Calculated properties

PBEsol + SOC gives CaRhSn2 (Cmcm) a room-temperature resistivity of 20 μΩ·cm.